Within r2SCAN, CsSmMo2O8 (P-3m1) is found to have a field gradient Vzz (Cs) of -4.70 ×10²¹ V/m², a field gradient's asymmetry (Cs) of 0.00, a quadrupole coupling size (Cs) of 0.390 MHz, a highest NQR line (Cs) of 0.083 MHz, a field gradient Vzz (Mo) of 1.30 ×10²¹ V/m² and a field gradient's asymmetry (Mo) of 0.00.

Within r2SCAN, Sc6PtAs2Se3 (C2/m, no. 12) is found to have an elastic constant (C11) of 170 GPa, an elastic constant (C12) of 37.7 GPa, an elastic constant (C13) of 45.9 GPa, an elastic constant (C22) of 154 GPa, an elastic constant (C23) of 72.8 GPa and an elastic constant (C33) of 146 GPa.

LaRuGe2Si (I4mm, no. 107) was studied in r2SCAN, where its field gradient Vzz (La) equals 2.80 ×10²¹ V/m², its field gradient's asymmetry (La) equals 0.00, its quadrupole coupling size (La) equals 13.9 MHz, its highest NQR line (La) equals 2.98 MHz, its field gradient Vzz (Ru) equals -1.80 ×10²¹ V/m² and its field gradient's asymmetry (Ru) equals 0.00.

Cu6CrO8 (Fm-3m, no. 225) was studied in r2SCAN+U, where its calculated band gap equals 0.06 eV.

Within r2SCAN, VWPd4 (P4/mmm, no. 123) is found to have a shear modulus of 84.1 GPa, a Young's modulus of 221 GPa, a Poisson ratio of 0.31, a density of 12.3 g/cm³, a hydrostatic bulk modulus of 198 GPa and a universal anisotropy index of 0.93.

Ca5Al6O14 (Cmc21) was studied in r2SCAN shifted to the HSE06 gap, where its refractive index at long wavelengths equals 1.67, its electronic permittivity equals 2.80, its refractive index at 589 nm equals 1.69, its birefringence at long wavelengths equals 0.002, its birefringence at 589 nm equals 0.003 and its Abbe number equals 56.

Within r2SCAN, Ta3H2 (C2/m) is found to have a nearest neighbours (Ta–H) of 1.92 Å.

Within r2SCAN+rVV10, Ba2MnZrTe5 (Cmc21) is found to have a largest spin moment within a sphere of 4.23 μB and a best other order less best altermagnet of -22 meV per magnetic atom.

Within r2SCAN, Ba4In3 (C2/c) is found to have a plasma frequency of 1.73 eV, a rms Fermi velocity of 2.32 ×10⁵ m/s, a resistivity times mean free path of 41.7 ×10⁻¹⁶ Ω m², a lowest plasma frequency of 1.36 eV, a highest plasma frequency of 2.22 eV and a resistivity times mean free path along best axis of 26.7 ×10⁻¹⁶ Ω m².

ScPd2In3 (Pmc21, no. 26) was studied in r2SCAN, where its electrons per atom (filled shells, Sc 3d) equals 1.7, its band centre from the Fermi level (filled shells, Sc 3d) equals -2.16 eV, its electrons per atom (filled shells, Pd 4d) equals 9.3, its band centre from the Fermi level (filled shells, Pd 4d) equals -3.61 eV, its electrons per atom (filled shells, In 5s) equals 1.1 and its band centre from the Fermi level (filled shells, In 5s) equals -5.95 eV.

Within r2SCAN+rVV10 shifted to the HSE06 gap, Sr2Ge2Se5 (P21/c, no. 14) is found to have a refractive index at long wavelengths of 2.63, an electronic permittivity of 6.91, a refractive index at 589 nm of 2.92, a birefringence at long wavelengths of 0.034, a birefringence at 589 nm of 0.096 and an onset of direct absorption at 1 per μm of 2.39 eV.

Ca4AsSe2Cl (I4/mmm, no. 139) was studied in HSE06, where its calculated least direct gap equals 2.22 eV and its calculated band gap with spin-orbit coupling equals 2.16 eV.

Within r2SCAN, ordered Mg0.75Zn0.25Rh (R-3m, no. 166) is found to have a mean Bader basin volume (Mg) of 5.0 Å³, a mean Bader basin volume (Rh) of 22.0 Å³ and a mean Bader basin volume (Zn) of 11.7 Å³.

Within r2SCAN, Pt2InSn (Pmmn) is found to have a colour CIELAB (L*) of 80, a colour CIELAB (a*) of 5, a colour CIELAB (b*) of 10 and a colour CIELAB (C*) of 11.

CaNb10O18 (Pc, no. 7) was studied in HSE06, where its calculated least direct gap equals 1.06 eV and its calculated band gap with spin-orbit coupling equals 0.90 eV.

Within r2SCAN+rVV10, Rb2Pt(OH)6 (P-3, no. 147) is found to have a distance to the next valence band of 0.09 eV.

Within r2SCAN+rVV10, BaSn5Te6 (C2/m, no. 12) is found to have an elastic constant (C11) of 71.4 GPa, an elastic constant (C12) of 18.8 GPa, an elastic constant (C13) of 31.8 GPa, an elastic constant (C22) of 71.5 GPa, an elastic constant (C23) of 33.8 GPa and an elastic constant (C33) of 57.0 GPa.

CaFeAl3 (Pm-3m, no. 221) was studied in r2SCAN + spin-orbit coupling, where its spin magnetisation equals 0.12 T.

Within r2SCAN+rVV10, Cs2PdBr4Cl2 (I4/mmm) is found to have a mean electron effective mass of 0.62 electron masses.

Ca4Ni4Sn3 (Cmcm, no. 63) was studied in r2SCAN, where its states at Fermi level with spin-orbit coupling equals 0.49 per eV per atom.

CuAsP (P21/c) was studied in HSE06, where its calculated band gap equals 1.28 eV.

CaNiSb (I41md, no. 109) was studied in r2SCAN, where its quadrupole coupling size (Ni) equals 5.83 MHz, its highest NQR line (Ni) equals 2.97 MHz, its field gradient Vzz (Sb) equals 6.50 ×10²¹ V/m², its field gradient's asymmetry (Sb) equals 0.03, its quadrupole coupling size (Sb) equals 85.4 MHz and its highest NQR line (Sb) equals 25.6 MHz.

Hf4Ti2In3N3 (C2/c, no. 15) was studied in r2SCAN, where its nearest neighbours (Ti–N) equals 2.15 Å, its nearest neighbours (Hf–N) equals 2.22 Å and its nearest neighbours (Hf–In) equals 3.04 Å.

Li4CrAsO6 (C2, no. 5) was studied in r2SCAN+U, where its distance to the next valence band of its spin equals 0.05 eV.

Li4GeTcO6 (C2, no. 5) was studied in r2SCAN, where its electron mass (along b) equals 3.4 m_e, its electron mass (at 8° from [10−1]) equals 5.1 m_e and its electron mass (at 8° from [101]) equals 16 m_e.

Within r2SCAN+rVV10 shifted to the HSE06 gap, Rb2Na2BaBi2 (R-3m, no. 166) is found to have a calculated onset above band gap of 0.20 eV, an onset of direct absorption at 10 per μm of 1.63 eV, a direct absorption at 589 nm of 15 per μm and an efficiency of an ideal solar cell 0.5 μm thick by direct absorption of 18.7 %.

Within r2SCAN+U, ZnMn4O8 (R-3m) is found to have a mean Bader basin volume (Zn) of 9.3 Å³, a mean Bader basin volume (Mn) of 7.5 Å³ and a mean Bader basin volume (O) of 13.5 Å³.

Ba2Pd6CuGe (C2/m) was studied in r2SCAN, where its formation energy equals -0.51 eV per atom.

Within r2SCAN, Sc2Co3Al (P63/mmc, no. 194) is found to have a net magnetic moment of 0.61 μB per atom.

Within r2SCAN, La2Y2In3 (Cmmm, no. 65) is found to have a mean Bader charge (La) of 0.60 e, a mean Bader charge (Y) of 1.38 e and a mean Bader charge (In) of -1.32 e.

LaAg2In2 (I4/mmm, no. 139) was studied in r2SCAN, where its interband ε2 (3 eV) equals 8.8 and its interband ε2 (5 eV) equals 7.5.

Within r2SCAN, LiHgPu2O8 (Cmmm, no. 65) is found to have a nearest neighbours (Pu–O) of 1.81 Å, a nearest neighbours (Li–O) of 2.01 Å and a nearest neighbours (Hg–O) of 2.03 Å.